HSE06 run on MnIn23As7TeSe24 (space group Cm) finished: calculated band-gap energy = 1.01 eV
the study of a defect (r2SCAN, against HSE06's band edges) run on Cs3Ta2As4O12Cl (space group No. 12), arsenic-site germanium finished: impurity formation energy for a Fermi level at the center of the band gap = 1.15 eV
r2SCAN, without spin-orbit coupling, over all directions run on Sr16Ag2Zr3Ti11O48 (space group No. 1) finished: conduction-band effective mass = 0.96 m₀
r2SCAN run on Na6Ba3Zr26N39 (space group No. 143), hydrogen in an interstitial position finished: binding energy of a single interstitial H atom = 1.75 eV, relaxation volume of one H interstitial = -0.4 Å3
r2SCAN+rVV10 run on LiCa6Mg4ScS12 (space group No. 5) finished: static dielectric constant for point-charge screening = 13.0
r2SCAN+D4 run on GaSeI (space group No. 160), (11-20) slab finished: surface formation energy = 0.21 J/m²
r2SCAN run on MgMn2Rh4Hg2H (space group I4/mmm) (remark: the magnetic order is undecided) finished: magnetization M = 0.00 μ_B/atom
HSEsol run on Ba4SbI5 (space group No. 71) finished: magnetization M = 0.00 μ_B/atom
r2SCAN run on LaGa6 (space group P4/nbm), no spin finished: crystallographic density D_x = 6.50 g/cc, cohesive energy of the solid = 3.40 eV atom⁻¹, electronic DOS g(E_F) = 0.168 per eV per atom
r2SCAN run on NiIr3Pt3Ag3 (space group No. 166) finished: magnetization M = 0.00 μ_B/atom
HSE06, as a correction to r2SCAN+rVV10 run on Bi2O(SeO3)(SeO4) (space group No. 2), (001) slab finished: HSE06-calculated ionization energy (IE) = 9.47 eV, electron affinity (EA) from the HSE06 hybrid functional = 5.32 eV
HSE06 run on Mn2GeO6 (space group P-31m) finished: calculated band-gap energy = 3.01 eV
LDA run on BaCa7N4 (space group P21/m) finished: G = 23 GPa, E-modulus = 59 GPa
PBEsol run on Ti2Rh3GeSb3 (space group P3m1) finished: magnetization M = 0.00 μ_B/atom
LDA run on Sc3Zr6C8 (space group No. 1) finished: compression modulus = 182 GPa
r2SCAN+rVV10 run on KNaGa2Ti4O12 (space group No. 2) finished: G = 29 GPa, E-modulus = 79 GPa
r2SCAN run on AcPbGe (space group No. 63) finished: V/N = 31.1 Å³ per atom
r2SCAN run on La2BC (space group P21/m) finished: crystallographic density D_x = 5.19 g/cc, decomposition energy ΔE_d (compound minus competing phases) = 34 meV/atom, cohesive energy of the solid = 5.79 eV atom⁻¹, electronic DOS g(E_F) = 0.59 per eV per atom
r2SCAN run on YNiSi (space group No. 194) finished: decomposition energy ΔE_d (compound minus competing phases) = 21 meV/atom, electronic DOS g(E_F) = 0.86 per eV per atom
r2SCAN run on AgCdAsS3 (space group No. 95), (201) slab (remark: perhaps lowered by a distortion) finished: surface formation energy = 0.31 J/m²
r2SCAN run on LaY(BO3)2 (space group No. 26) finished: magnetization M = 0.00 μ_B/atom
r2SCAN run on LiCu3ZnSi2S7 (space group Cc), (130) surface finished: surface formation energy = 0.44 J/m²
r2SCAN+rVV10 run on wurtzite GaAs (space group No. 186) finished: formation energy = -0.43 eV atom⁻¹; vs experimental value: GaAs (F-43m): formation enthalpy -17.7 kcal/mol (298 K)
r2SCAN run on W3IrB3 (space group No. 63) finished: crystallographic density D_x = 16.67 g/cc, decomposition energy ΔE_d (compound minus competing phases) = 55 meV/atom, cohesive energy of the solid = 7.40 eV atom⁻¹, electronic DOS g(E_F) = 0.47 per eV per atom